DFT results

formula & symmetry & theory & result \\
\hline
PdSbTe & #198 & r2SCAN+rVV10 & volumetric mass density 8.31 g/cm^3; ΔE vs. competing phases -33 meV per atom; cohesive energy E$_{c}$ 3.63 eV atom⁻¹; D(E$_{F}$) 0.43 per eV per atom \\
Sc$_{2}$S & #129 & r²SCAN & volumetric mass density 3.28 g/cm^3; ΔE vs. competing phases 20 meV per atom; cohesive energy E$_{c}$ 5.05 eV atom⁻¹; D(E$_{F}$) 0.41 per eV per atom \\
Ag$_{6}$ZnSn & #38 & r²SCAN & shear modulus 21 GPa; modulus of elasticity 59 GPa \\
GaAs3O6 & Cmc21 & r2SCANh, of the electrons alone, at long wavelengths & birefringence 0.253; refractive index n 1.847 \\